With r²SCAN ΔSCF on r²SCAN+rVV10 geometries, we obtain for a surface Ru atom (bonded to 9 Ru, and to Ti of the adsorbate; level with the adsorbate-free surface's top heavy atom) beside intact adsorbed TiF4 on bare Ru(0001) (coverage 0.99 per nm²) (remark: its lab check passed, but had no case like this) a core-level Ru 3d5/2 binding energy (from the Fermi level, calibrated to one measured line) of 279.51 eV, a core-level Ru 3d5/2 binding-energy shift (relative to the substrate's own line) of -0.48 eV, an initial-state part of the Ru 3d5/2 shift (relative to the substrate's own line) of -0.55 eV and a final-state (screening) part of the Ru 3d5/2 shift (relative to the substrate's own line) of 0.07 eV. With RPBE ΔSCF on r²SCAN+rVV10 geometries, we obtain for a surface Ru atom (bonded to H, 6 Al and 4 Ru, and to C of the adsorbate; 0.1 Å above the adsorbate-free surface's top heavy atom) beside intact adsorbed CoCp2 on pristine RuAl(110) (at a coverage of 1.00/nm²) (remark: its lab check passed, but had no case like this; partly dissociated, with a bond stretched by over 18%; may be in another magnetic state; its calibration, in a metal, may not carry over; at best metastable, as a reacted form is lower) a core-level Ru 3d5/2 binding energy (from the Fermi level, calibrated to one measured line) of 278.91 eV.